Simulation summary

cubic sodium lanthanum hafnium oxide NaLaHf<sub>2</sub>O<sub>6</sub> in Fm-3m, No. 225 / HSE / calculated band gap 4.63 eV
Ru3Rh in Pmm2 / revTPSS / calculated band gap 0.00 eV